r²SCAN gives CoPdGeSi3 [R3m] (on the lattice of CoNiGeSi3) a mean distance to the nearest neighbour of 2.254 Å and a mean distance from the Pd site to its 8 nearest neighbours of 2.416 Å.

HSE06 gives Sr₃VN₃ [Cmcm, #63] (lattice parameters set to Sr₃NbN₃ values) a mean distance to the nearest neighbour of 2.177 Å and a mean distance from the V site to its 3 nearest neighbours of 1.820 Å.

HSE06 gives Li₂HgSnS₂Te₂ [C2, #5] (sheared by +1.8% between the [010] and [001] axes) a mean distance to the nearest neighbour of 2.545 Å, a shortest distance from Li to its first shell of neighbours of 2.424 Å and a longest distance from Li to its first shell of neighbours of 2.789 Å.

rev-vdW-DF2 gives ZrHfSnSe6 [P3m1] (on the lattice of ZrTiSnSe6) a mean distance to the nearest neighbour of 2.687 Å and a mean distance from the Hf site to its 6 nearest neighbours of 2.670 Å.

r²SCAN gives V₂AlO₆ [C2/m, #12] (lattice parameters set to V₂InO₆ values) a mean distance to the nearest neighbour of 1.792 Å and a mean distance from the Al site to its 6 nearest neighbours of 2.061 Å.

HSE06 gives zincblende BeTe (sheared by +4.5% between the [110] and [001] axes) a mean distance to the nearest neighbour of 2.411 Å, a shortest distance from Te to its first shell of neighbours of 2.411 Å and a longest distance from Te to its first shell of neighbours of 2.467 Å.

r²SCAN gives Sc₄Sb₂PS [P4/mmm, #123] (lattice parameters set to Sc₄Sb₂PSe values) a mean distance to the nearest neighbour of 2.826 Å and a mean distance from the S site to its 6 nearest neighbours of 2.828 Å.

rVV10 predicts that Cu₂RhBr₆ [R3̄, #148] (lattice parameters set to Cu₂RhCl₆ values) has a mean distance to the nearest neighbour of 2.517 Å and a mean distance from the Br site to its 2 nearest neighbours of 2.536 Å.

HSE06+D3 predicts that rhombohedral Sb₂Te₃ [R3̄m, #166] (sheared by +1.12% between the [11̄00] and [0001] axes) has a mean distance to the nearest neighbour of 3.013 Å, a shortest distance from Te to its first shell of neighbours of 2.980 Å and a longest distance from Te to its first shell of neighbours of 3.151 Å.

PBEsol predicts that LaPtPdIn₂ [P4/nmm, #129] (sheared by +0.75% between the [110] and [001] axes) has a mean distance to the nearest neighbour of 2.791 Å, a shortest distance from Pt to its first shell of neighbours of 2.664 Å and a longest distance from Pt to its first shell of neighbours of 2.799 Å.

PBEsol gives RbCl3 [R-3m] (on the lattice of KCl3) a mean distance to the nearest neighbour of 2.486 Å.

PBEsol gives Nb2CrMn3Ni6 [C2/m] (on the lattice of Nb2CrMn3Ru6) a mean distance to the nearest neighbour of 2.557 Å and a mean distance from the Ni site to its first shell of neighbours of 2.769 Å.

PBEsol predicts that VAu₂ [Cmcm, #63] (uniaxial [100] strain of -4.5%, laterally clamped) has a mean distance to the nearest neighbour of 2.664 Å, a shortest distance from Au to its first shell of neighbours of 2.648 Å and a longest distance from Au to its first shell of neighbours of 2.782 Å.

PBEsol predicts that CaPtSb₂ [P4/nmm, #129] (lattice parameters set to CaNiSb₂ values) has a mean distance to the nearest neighbour of 2.890 Å and a mean distance from the Pt site to its 4 nearest neighbours of 2.678 Å.

PBEsol predicts that Co₃AgCu₄ [Pmm2, #25] (lattice parameters set to Pt₃AgCu₄ values) has a mean distance to the nearest neighbour of 2.530 Å and a mean distance from the Co site to its 12 nearest neighbours of 2.646 Å.

r²SCAN gives Ta7Pd6 [R-3m] (on the lattice of Ta7Ni6) a mean distance to the nearest neighbour of 2.542 Å and a mean distance from the Pd site to its 12 nearest neighbours of 2.671 Å.

PBEsol predicts that Zr₄FeAl₂O [P3̄m1, #164] (lattice parameters set to Ti₄FeAl₂O values) has a mean distance to the nearest neighbour of 2.408 Å and a mean distance from the Zr site to its 3 nearest neighbours of 2.306 Å.

r²SCAN gives Cs₆TaNbSe₈ [P4̄3m, #215] (lattice parameters set to Cs₆TaNbPo₈ values) a mean distance to the nearest neighbour of 2.956 Å and a mean distance from the Se site to its first shell of neighbours of 2.423 Å.

HSE06+D3 gives C₂H₆Cl₅TaTe [Cmc2₁, #36] (sheared by +5.4% between the [010] and [001] axes) a mean distance to the nearest neighbour of 1.647 Å, a shortest distance from Te to its first shell of neighbours of 2.120 Å and a longest distance from Te to its first shell of neighbours of 2.122 Å.

PBEsol predicts that TaMnIrNi [Pmmm, #47] (lattice parameters set to VMnIrNi values) has a mean distance to the nearest neighbour of 2.558 Å and a mean distance from the Ta site to its 12 nearest neighbours of 2.571 Å.

HSE06 predicts that fergusonite LuNbO4 [C2/c] (+2% uniaxial strain along [010], other dimensions held) has a mean distance to the nearest neighbour of 1.937 Å, a shortest distance from O to its first shell of neighbours of 1.843 Å and a longest distance from O to its first shell of neighbours of 1.913 Å.

PBEsol gives CrCo₂CuN [P4/mmm, #123] (lattice parameters set to CrCo₂PdN values) a mean distance to the nearest neighbour of 2.036 Å and a mean distance from the Cu site to its 12 nearest neighbours of 2.662 Å.

PBEsol gives BaLaFeTaO₆ [I4̄, #82] (uniaxial [100] strain of -2.4%, laterally clamped) a mean distance to the nearest neighbour of 2.106 Å, a shortest distance from O to its first shell of neighbours of 1.981 Å and a longest distance from O to its first shell of neighbours of 2.082 Å.

HSE06 predicts that In₃Ga₃NP₄As [P1, #1] ((010) in-plane biaxial strain of +1.5%, no out-of-plane cell relaxation) has a mean distance to the nearest neighbour of 2.273 Å, a shortest distance from Ga to its first shell of neighbours of 1.980 Å and a longest distance from Ga to its first shell of neighbours of 2.431 Å.

r2SCAN+D3(BJ) predicts that Nb₂W₂S₇Se [P3m1, #156] (sheared by +3.6% between the [11̄00] and [0001] axes) has a mean distance to the nearest neighbour of 2.445 Å, a shortest distance from Se to its first shell of neighbours of 2.570 Å and a longest distance from Se to its first shell of neighbours of 2.574 Å.

r2SCAN+D3(BJ) gives AgSO₃ [C2/m, #12] (lattice parameters set to AgSeO₃ values) a mean distance to the nearest neighbour of 1.640 Å and a mean distance from the S site to its 3 nearest neighbours of 1.511 Å.

r2SCAN+D3(BJ) predicts that WSSe [P6̄m2, #187] ((0001) in-plane biaxial strain of +1%, no out-of-plane cell relaxation) has a mean distance to the nearest neighbour of 2.476 Å, a shortest distance from W to its first shell of neighbours of 2.428 Å and a longest distance from W to its first shell of neighbours of 2.524 Å.

PBEsol predicts that LaIn₂ [Cmmm, #65] (lattice parameters set to CeIn₂ values) has a mean distance to the nearest neighbour of 3.040 Å and a mean distance from the La site to its 14 nearest neighbours of 3.402 Å.

r2SCAN+D3(BJ) gives Hf₂Zr₂S₅Se₃ [Pm, #6] (sheared by +4.5% between the [100] and [010] axes) a mean distance to the nearest neighbour of 2.563 Å, a shortest distance from S to its first shell of neighbours of 2.519 Å and a longest distance from S to its first shell of neighbours of 2.592 Å.

r²SCAN gives Nb₃W₃Mo₂ [Cmm2, #35] (uniaxial [100] strain of +3%, laterally clamped) a mean distance to the nearest neighbour of 2.775 Å, a shortest distance from Nb to its first shell of neighbours of 2.803 Å and a longest distance from Nb to its first shell of neighbours of 3.345 Å.

HSE06 predicts that BeCu₂GeS₄ [I4̄, #82] ((001) in-plane biaxial strain of -1.5%, no out-of-plane cell relaxation) has a mean distance to the nearest neighbour of 2.155 Å, a shortest distance from Be to its first shell of neighbours of 2.090 Å and a longest distance from Be to its first shell of neighbours of 2.090 Å.

r²SCAN predicts that ZrTi₂Si₂ [P4/mbm, #127] (uniaxial [001] strain of -3%, laterally clamped) has a mean distance to the nearest neighbour of 2.550 Å, a shortest distance from Zr to its first shell of neighbours of 2.752 Å and a longest distance from Zr to its first shell of neighbours of 3.289 Å.